compound; case; method; ¹⁷O principal hyperfine coupling constant (smallest in magnitude) [MHz]; intermediate-magnitude principal value of the ¹⁷O hyperfine tensor [MHz]; ¹⁷O A-tensor eigenvalue of largest magnitude [MHz]; core spin-polarisation contribution to A_iso(¹⁷O) [MHz]
monoclinic ZrO2; Ti-Si pair (Ti_Zr–Si_Zr), charge -1, spin 1/2, about C1 symmetry, nucleus: O with 1 Ti at 2.12 Å and 3 Zr at 2.14 to 2.26 Å, 2.12 Å from the atom with the most spin; HSE06; -1.72; 4.46; 5.19; 0.36
beta-Ga2O3; Zn-Li pair (Zn_Ga–Li_Ga), charge 0, spin 1/2, on the Ga site with 4 O at a mean 1.84 Å and the Ga site with 4 O at a mean 1.84 Å, about C1 symmetry, nucleus: O with 2 Ga at 1.85 to 1.96 Å and 1 Zn at 1.94 Å, 2.28 Å from the atom with the most spin; HSE06; -27.3; -27.4; -188; 45.6
monoclinic HfO2; Li-Al pair (Li_i–Al_Hf), charge +1, spin 1/2, about C1 symmetry, nucleus: O with 3 Hf at 2.09 to 2.17 Å and 1 O at 2.17 Å, 2.17 Å from the atom with the most spin; HSE06; 1.26; 1.43; -218; 62.6
α-Al2O3; Mg-C pair (Mg_Al–C_Al), charge +2, spin 1, about C1 symmetry, nucleus: O with 4 Al at 1.86 to 2.03 Å, 2.5 Å from the atom with the most spin; HSE06; 0.82; 0.85; -26.6; 7.52